Computed values

In the lab, TlInTe2 (I4/mcm) shows a Debye temperature of 148 K (TlSe type).
Q: What does DFT-PBE give for tetragonal TlInTe2 [I4/mcm]?
A: The compressional wave velocity v<sub>p</sub> is 2.20 km/s, the transverse speed of sound is 1.24 km/s and the Debye temperature θ<sub>D</sub> is 125 K.

Q: What does DFT (r2SCAN) give for kyawthuite (BiSbO<sub>4</sub>) [C2/c]?
A: The heat of formation is -1.5 eV per atom.